| formula | case | theory | remark | result |
|---|---|---|---|---|
| a free-standing (010) film of 6 cation layers cut from polar orthorhombic (Pca21) ZrO2 | polar axis c, with 2 × (O replaced by NH) on each face per 27 Å² cell | PBEsol on r2SCAN+rVV10 geometries | not checked against measurements; the bare film is only metastable | E(products) − E(reactants) per O replaced by NH when the bare slab reacts with NH3 and liberates H2O 0.798 eV |
| polar o-phase (Pca21) Hf0.5Zr0.5O2 (001) film with 6 layers of metal ions and vacuum on both sides | polar axis along [001], Hf and Zr ordered in alternate layers, 1×2 supercell, OH⁻ and H⁺ adsorbed on the positive and negative faces respectively, 2 of each per 53 Å² | LDA on r2SCAN+rVV10 geometries | not checked against measurements; rough, as the bare film leaves this phase | adsorption energy ΔE_ads of H2O on the bare slab, normalized per pair of surface charges added (negative if stabilizing) -1.589 eV |
| vacuum-separated HfO2 (100) slab containing 6 cation planes and constructed from the antipolar orthorhombic structure (space group Pbca) | orientation given for a 10.0 × 5.2 × 5.0 Å bulk cell, each surface carrying 3 adsorbed H2O per 26 Å² | one-shot HSE06 on r2SCAN+rVV10 orbitals and geometries | the same calculation in r2SCAN+rVV10 missed its lab check; the bare film is only metastable | adsorption energy per H2O relative to the bare film (negative if favorable) -1.225 eV |